{"compound": "In2CuAu2Co", "space_group": "P3m1", "method": "vdW-DF2", "remark": "doubtful: it includes the strain energy of another functional's geometry", "E_form [eV/atom]": 0.41}